Ge on Si's site near the interface of HfO2/SiO2 on Si(001), 0.7 Å into the amorphous SiO2 from interface 2, the first interface of SiO2 with HfO2, at a site bonded to 4 O; HISS (remark: one site in one model; one charge is only metastable; includes a wider rearrangement of the stack; not converged with the cell's size; the same calculation in HSE06 missed its lab check); transition level above valence band of Si (-1/-2): -0.23 eV
a Si vacancy near the interface of SiO2 on Si(001) (model 3), 7.6 Å into the Si from interface 1, at a site bonded to 4 Si; HISS (remark: one site in one model; the same calculation in HSE06 missed its lab check); transition level above valence band of Si (+1/0): 0.45 eV; transition level above valence band of Si (0/-1): 0.84 eV; transition level above valence band of Si (-1/-2): 1.30 eV
H_i near the interfaces of Hf₀.₅Zr₀.₅O₂ with a SiO₂ interlayer on Si(001), 0.7 Å into the amorphous SiO2 from interface 2, the first interface of SiO2 with Hf0.5Zr0.5O2, bonded to 1 O at charge +1, bonded to 1 Hf + 1 Zr at charge -1; TASK (remark: one site in one model; its depth differs with its charge; the same calculation in HSE06 missed its lab check); transition level above valence band of Si (+1/-1): 0.10 eV